With r²SCAN, we obtain for Li2MnWO6 (R-3) a net magnetization of 0.00 μ_B/atom.